DFT results

Calculations on tricarbonyl(cycloheptatriene)molybdenum adsorbed on a full inhibitor layer of butanethiol (bound by BuSH → C4H9S* + ½ H2; 5.6 per nm²), less one molecule per cell, on clean (100) surface of TiN (A = 1.78 nm² per cell) with optB88-vdW//r²SCAN+rVV10 (remark: not checked against measurements; the reference layer relaxed to a lower form) yield an adsorption energy for molecular (undissociated) adsorption, negative if favourable of -0.73 eV.
With optB88-vdW//r²SCAN+rVV10, we obtain for H2 adsorbed on methylated amorphous SiO2 (a model of SiOCH), with 2.8 Si-CH3 and 1.4 OH per nm², carrying the product of O-H* + Ru(PhEt)(Et-chd) → O-Ru(PhEt)(Et-chd·H)* (1.45 nm² cell) (remark: not checked against measurements; one patch of a glass that a learned potential made; the slab may have a lower form) an adsorption energy for molecular (undissociated) adsorption, negative if favourable of -0.09 eV.
With rev-vdW-DF2//r²SCAN+rVV10, we obtain for HfCl4 adsorbed on a full inhibitor layer of ethanol (bound by EtOH → C2H5O* + ½ H2; 6.7 per nm²), less one molecule per cell, on clean tungsten (110) surface (A = 1.48 nm² per cell) (remark: not checked against measurements; it binds more strongly between the inhibitors; the reference layer relaxed to a lower form) an adsorption energy for molecular (undissociated) adsorption, negative if favourable of -0.33 eV.
Calculations on bis(ethylcyclopentadienyl)ruthenium adsorbed on a full inhibitor layer of butylamine (bound by BuNH2 → C4H11N*; 1.7 per nm²) on amorphous Si₃N₄, surface groups: 4.3 NH₂/nm² + 4.3 NH/nm² (A = 1.16 nm² per cell) with HSE06-D3(BJ)//r²SCAN+rVV10 (remark: not checked against measurements; one patch of a glass that a learned potential made; the reference layer relaxed to a lower form; the slab has a lower form) yield an adsorption energy for molecular (undissociated) adsorption, negative if favourable of -1.11 eV.
Calculations on tetrakis(dimethylamido)titanium adsorbed on a full inhibitor layer of (dimethylamino)trimethylsilane (bound by SiMe3(NMe2) → SiC5H14N* + ½ H2; 1.9 per nm²), less one molecule per cell, on bare Ru(0001) (1.57 nm² cell) with optB88-vdW//r²SCAN+rVV10 (remark: not checked against measurements) yield an adsorption energy for molecular (undissociated) adsorption, negative if favourable of -1.60 eV.
With r²SCAN+rVV10, we obtain for bis(ethylcyclopentadienyl)ruthenium adsorbed on a full inhibitor layer of pyridine (bound by pyridine → C5H4N* + ½ H2; 4.7 per nm²) on clean copper (111) surface (A = 1.48 nm² per cell) (remark: not checked against measurements) an adsorption energy for molecular (undissociated) adsorption, negative if favourable of -0.63 eV.
With r²SCAN+rVV10, we obtain for (cyclopentadienyl)tris(dimethylamido)hafnium adsorbed on a full inhibitor layer of butanethiol (bound by BuSH + OH* → C4H9S* + H2O; 3.3 per nm²), less one molecule per cell, on OH-terminated amorphous HfO₂ (6.7 OH nm⁻²) (A = 1.19 nm² per cell) (remark: not checked against measurements; one patch of a glass that a learned potential made) an adsorption energy for molecular (undissociated) adsorption, negative if favourable of -0.78 eV.
Calculations on H2 adsorbed on a full inhibitor layer of benzotriazole (bound by benzotriazole + OH* → C6H4N3* + H2O; 3.6 per nm²) on amorphous Al2O3 with 7.2 OH per nm² (1.11 nm² cell) with rev-vdW-DF2//r²SCAN+rVV10 (remark: r2SCAN+rVV10 missed its lab check on layers' densities and losses; includes a surface proton's move; one patch of a glass that a learned potential made; the slab has a lower form) yield an adsorption energy for molecular (undissociated) adsorption, negative if favourable of -0.17 eV.
With r²SCAN+rVV10, we obtain for bis(cyclopentadienyl)dihydridomolybdenum adsorbed on a full inhibitor layer of (dimethylamino)trimethylsilane (bound by SiMe3(NMe2) → SiC5H14N* + ½ H2; 2.0 per nm²), less one molecule per cell, on clean molybdenum (110) surface (A = 1.54 nm² per cell) (remark: not checked against measurements) an adsorption energy for molecular (undissociated) adsorption, negative if favourable of -2.67 eV.
Calculations on tetrakis(dimethylamido)hafnium adsorbed on a full inhibitor layer of trimethoxy(propyl)silane (bound by Si(nPr)(OMe)3 → SiC6H15O3* + ½ H2; 1.8 per nm²), less one molecule per cell, on bare Pt(111) (1.67 nm² cell) with r²SCAN+rVV10 (remark: not checked against measurements) yield an adsorption energy for molecular (undissociated) adsorption, negative if favourable of -3.52 eV.